rhombohedral MoS₂, P = 4 GPa | GFN1-xTB (tight binding) (remark: doubtful: it relaxed to a cell whose proportions differ from the given one's by over 8%) | lowest q = 0 optical phonon frequency ν_opt (minus sign if imaginary) 250.0 cm-1
monoclinic La₂Si₂O₇ in C2/m | PBEsol | lowest q = 0 optical phonon frequency ν_opt (minus sign if imaginary) 49.47 cm-1 | mean high-frequency relative permittivity 3.412 | polarization-averaged long-wavelength refractive index 1.847; vs measured: La2Si2O7 (phase not stated): refractive index 1.752 (at 589 nm, least principal value)
Y2Ga2AlN5 in R3m | r2SCAN | lowest q = 0 optical phonon frequency ν_opt (minus sign if imaginary) -25.70 cm-1
tetragonal LaCuBi₂ in P4/nmm | PET-OMat-S (machine-learned potential) | lowest q = 0 optical phonon frequency ν_opt (minus sign if imaginary) 11.87 cm-1